DFT results

r²SCAN predicts that v_In[0] in Al₅InP₂As₄ (P3m1, no. 156) (48-site supercell) has a mean outward shift of the defect site's first shell of neighbours of -0.303 Å and a largest shift of a host atom of 0.440 Å. r²SCAN gives a (110) slab of MnTi₂Zr (P4/mmm, no. 123) (8.5 Å thick layer) a density of states within about 0.2 eV of the Fermi level of 1.063 states/eV per atom. r²SCAN predicts that a (001) slab of Ir₂Mo (I4₁/amd, no. 141) (5.8 Å thick layer) has a work function of 4.97 eV. r²SCAN gives As_Te (site 5 of 5) in Cd₄MgTe₅ (R3m, no. 160) (1 out of 20) a lattice constant a of 4.599 Å, a lattice constant c of 56.58 Å, a mean distance from the doped site to its 4 nearest neighbours of 2.606 Å and a change in volume per atom of -1.193 %.